Computed values

Formula; Case; Theory; Remark; Result
reaction CH2C(N)CHO* + O* → CH2C(N)CO* + OH* on the Cu(111) surface; -; RPBE//rev-vdW-DF2; not checked against measurements; reaction energy relative to isolated adsorbed species, without coadsorbate interactions 0.30 eV
bare amorphous InGaZnO4 substrate; "surface O atom (bonded to Zn and Ga, and to Si of the adsorbate; 0.5 Å below the adsorbate-free surface's top heavy atom) beside intact adsorbed SiH(NMe2)3, coverage 0.86 × 10¹⁴ cm⁻²"; r2SCAN ΔSCF on r2SCAN+rVV10 geometries; "its lab check passed, but had no case like this; one small patch, and a learned potential made the glass; at best metastable, as a reacted form is lower; a bond of the surface opens"; "O 1s XPS peak position on a binding-energy scale zeroed at the adsorbate-free surface's vacuum level and calibrated with one measured line 535.88 eV; ΔBE(O 1s) vs. the substrate peak -0.16 eV; O 1s BE shift from the substrate line (initial-state part only) -0.57 eV; ΔBE_final(O 1s) vs. substrate peak 0.41 eV"